DFT results

monoclinic AlSr3Zn3 in C2/m, (001) surface plane, SrZn termination above Sr and, on the other side, SrZn termination above SrZn, SrZn and Sr
functional: r²SCAN
γ_avg: 0.62 J/m²
azimuthally averaged mean surface stress (tensile > 0): 0.3 N/m

rhombohedral FOY, (0001) surface plane, F termination above Y, from the bulk band edges
functional: r²SCAN
ionisation energy: 6.80 eV